Mo2NbSe6, neutral selenium-site vacancy (VSe) (next to 1 Mo and 2 Nb) in a sheet, 27-atom cell, μi = μi(pure element)
functional: r2SCAN
defect formation energy: 2.86 eV

orthorhombic ordered LaGa0.5Al2.5(010) slab in Amm2, 9.9 Å slab
functional: PBEsol
surface energy: 1.27 J/m²

tetragonal AlGaAu2Ba in I-4m2
functional: PET-OMAD-S (machine-learned potential)
energy of formation: -0.58 eV per atom

monoclinic PtLaGe3 in P2/m, germanium-site aluminum (AlGe) (site 2 of 3), 16.7% Al doping
functional: HISS
density of states within about 0.4 eV of the Fermi level: 0.279 states/eV per atom

tetragonal CoIrZr2 in P4/mmm, zirconium-site niobium (NbZr), 1 in every 16 substituted
functional: r2SCAN
remark: not the ground state
substitution energy: 0.95 eV

rhombohedral MoNb4Ta2C7 in R-3m
functional: BEEF-vdW
remark: doubtful: it includes the strain energy of another functional's geometry
energy of formation: -0.50 eV per atom

CdHg3ZnTe5 in Imm2
functional: vdW-DF-cx
calculated band gap: 0.00 eV

orthorhombic GaInAsSb(110) slab in P222_1, 17.3 Å slab
functional: r²SCAN+rVV10+SOC
calculated smallest direct gap: 0.550 eV

monoclinic Al2Ti in C2/m, titanium-site lead (PbTi), 1 in every 18 substituted
functional: rMS-RPBEl
remark: doubtful: it includes the strain energy of another functional's geometry
substitution energy: 3.28 eV

cubic PdPtZrMg(110) slab in F-43m, 9.2 Å slab
functional: PBEsol
remark: doubtful
density of states within about 0.2 eV of the Fermi level: 0.642 states/eV per atom

Zn2SSe in P1, Al substituting for Zn (site 3 of 8), 1 in 16
functional: optB86b-vdW
calculated widest gap near the Fermi level: 1.542 eV
calculated gap between filled and empty levels: 0.000 eV

cubic Cs2SiH6 in Fm-3m
functional: SCAN
mean electron mass: 0.44 electron masses

tetragonal TiScSi in P4/nmm
functional: vdW-DF-cx
energy of formation: -0.74 eV per atom

trigonal CdPb2STe2 in P-3m1
functional: PET-MAD-S 1.6 (machine-learned potential)
remark: without LO-TO splitting
top optical phonon: 185 cm⁻¹

Ca2PtO4 in Pbam, (100) surface, 14.3 Å film
functional: HISS+SOC
ionization potential: 5.77 eV

monoclinic PdCo3Ti4 in C2/m
functional: PBEsol
lattice constant a: 7.318 Å
lattice constant b: 4.237 Å
lattice constant c: 7.312 Å
density: 7.367 g/cm³
mean distance to the nearest neighbour: 2.499 Å
mean distance from Pd to its 14 nearest neighbours: 2.795 Å

orthorhombic AgRb2Br3Cl in Amm2, neutral rubidium-site vacancy (VRb), 28-atom cell, μi = μi(pure element)
functional: HSE06
remark: doubtful: it includes the strain energy of another functional's geometry
defect formation energy: 4.15 eV

Ag4SSe in P4mm, Pb substituting for Ag, 1 in 16
functional: BLYP
remark: doubtful: it includes the strain energy of another functional's geometry
substitution energy: 0.33 eV

tetragonal Ag5La4Ca in P4/mmm, neutral silver antisite on the calcium site (AgCa), 40-atom cell, μi = μi(pure element)
functional: PET-MAD-S 1.6 (machine-learned potential)
defect formation energy: 1.02 eV

MgPbSnS3 in P3m1
functional: SCAN+rVV10
remark: doubtful: the gap is so narrow that the bands may be inverted
mean electron mass: 0.30 electron masses

tetragonal Ni3RuY4 in P4/mmm, neutral yttrium-site vacancy (VY) (next to 4 Ni and 4 Ru), 32-site supercell
functional: PBEsol
density of states within about 0.4 eV of the Fermi level: 0.654 states/eV per atom

hexagonal SnPtCa(10-10) slab in P-62m, 12.7 Å slab
functional: r2SCAN
mean distance to the nearest neighbour: 2.826 Å
distance between the film's outermost nuclei: 11.41 Å
shortest distance between two atoms: 2.683 Å

monoclinic Ag3CuTi4Zr4 in Cm
functional: vdW-DF-C09
remark: doubtful: it includes the strain energy of another functional's geometry
energy of formation: -0.07 eV per atom

orthorhombic TiSc3N4 in Cmmm, nitrogen-site hydrogen (HN) (next to 5 Sc and 1 Ti), 1 in every 16 substituted
functional: OFR2
density of states within about 0.4 eV of the Fermi level: 0.241 states/eV per atom